DFT results

compound; symmetry; theory; remark; result; observed
K2LiDyCl6; R3; r²SCAN+rVV10; 4f levels left out; calculated band gap 6.10 eV; -
ordered AgInTe1.5S0.5; C2; HSE06; -; calculated band gap 1.06 eV; -
BaF2; P4/nmm; HSE06; -; calculated band gap 8.42 eV; BaF2 (phase not stated): band gap = 10.75 eV (4.2 K, direct, from n = 1, 2 exciton series extrapolation, exciton series in ε2)
SrBi2O6; P-31m; r²SCAN+rVV10; -; "density 7.03 g/cm³; energy above competing phases 34 meV/atom; cohesive energy 4.23 eV/atom"; -
beryllium molybdate; P63mc; HSE06; -; calculated band gap 5.47 eV; -
KTeF7; Cmcm; r2SCAN; -; "density 3.09 g/cm³; cohesive energy 3.38 eV/atom"; -
RhBC2N2; P-4m2; r2SCAN; -; magnetic moment 0.00 μB/atom; -
ordered Rb0.2Li0.8Cl; I-4; HSE06; -; formation energy -1.95 eV/atom; -